Computed values

Zr₉Ta₃Pd₃₂Al₁₄ (Cmm2)
functional: r²SCAN
volume per atom: 15.9 Å^3/atom

Cd₂SnSF₄ (R-3m)
functional: r²SCAN
volume per atom: 16.1 Å^3/atom

Cs₂Nb₇O₁₈ (P-3m1)
functional: r²SCAN
volume per atom: 15.4 Å^3/atom

BaYbO2 (R-3m)
functional: DFT-LDA
volume per atom: 15.7 Å^3/atom

GdSnI₈O₂₃Cl (P1)
functional: r²SCAN+rVV10
volume per atom: 16.0 Å^3/atom

PtSc₆Cl₁₀ (P-1)
functional: HSEsol
volume per atom: 23.6 Å^3/atom

La₂₃GdO₃₂Cl₈ (P4mm)
functional: r²SCAN
volume per atom: 19.4 Å^3/atom

PdBi₃ (Ccce), non-spin-polarized
functional: r²SCAN
volume per atom: 27.6 Å^3/atom

CsKLi₄Se₂S (P4/nmm)
functional: HSEsol
volume per atom: 22.1 Å^3/atom

LiBa2Ag16 (R3m)
functional: r²SCAN
volume per atom: 20.6 Å^3/atom

BeIn₁₅As₁₅Se (R3m)
functional: HSEsol
volume per atom: 27.1 Å^3/atom

BaPd₂Si₂ (P4/nmm)
functional: r²SCAN
volume per atom: 21.0 Å^3/atom